With HSE12s, we obtain for Mo substituting for Zr (3-fold site) in Zr3GeN2 (space group P63/mmc) (1 in 18) a N(E) within ~0.4 eV of EF of 0.297 states/eV per atom.
With r2SCAN+D4, we obtain for a sheet of Ga2Te5 (space group C2/m) (2 layers) an IP of 5.1 eV.
With PET-MAD-S 1.6 (machine-learned potential), we obtain for a neutral Mg vacancy (next to 2 In and 10 Mg) in Mg14InBi (space group P-6m2) (48-atom cell, from the pure elements) an E_form of 0.8 eV.
With PBEsol, we obtain for Al₆P₅As (space group C222, #21) a GH of 44.59 GPa, a Young's modulus (Voigt–Reuss–Hill average) of 113.7 GPa, a VRH Poisson's ratio of 0.275 and an empirically predicted hardness HV of 6.733 GPa.